Computed values

## SrHfO3 crystallized in a perovskite lattice, (001) film coherently strained by -2% in plane, P21/m, pseudocubic frame with a ≤ b, monodomain at 0 K and fixed strain
LDA results
remark: not checked against measurements
minimum principal static relative permittivity: 21.6
second-largest principal static dielectric constant: 24.3
static dielectric constant ε_s (largest principal component): 33.7

## gaseous SnCl2(OEt), name: dichloro(ethoxo)tin
B2GP-PLYP-D3(BJ)//ωB97X-D3(BJ) results
remark: not checked against measurements; the ion is at best metastable
adiabatic ionization potential: 8.17 eV

## the aqueous equilibrium [Ag(H2O)5]⁺ + C6H4N3⁻ ⇌ [Ag(C6H4N3)(H2O)] + 4 H2O, ligand, in any protonation state: benzotriazole
LC-ωPBE-D3(BJ)/SMD//B3LYP-D4 with no outer waters results
remark: the same calculation in ωB97M-V/SMD missed its lab check; the method's mean absolute error on like measurements is 8.8 log units; a structure keeps a stray imaginary mode
log10 of the stability constant at 25 °C: 13.1

## N on O's site in amorphous In-Ga-Zn oxide (In:Ga:Zn = 2:1:3), at an O site originally bonded to Ga at 1.86 Å, Zn at 1.99 Å, Zn at 2.07 Å, In at 2.24 Å
HISS results
remark: a learned potential made the glass; not checked against measurements, and a related check on crystals missed; a single hole may be bound too weakly; one site in one model
U_eff: -0.37 eV